| Formula | Space group | System | Theory | Remark | Calculated ε(lowest unoccupied) − ε(highest occupied) [eV] |
|---|---|---|---|---|---|
| Cu1 In1 Te2 | I-42d | In-site Mn (MnIn), x_Mn = 25% | PBEsol | - | 0.000 |
| CrVO4-type PVO4 | - | P-site Sn (Sn_P), substitution level 1/6 | AM05 | not the ground state | 0.000 |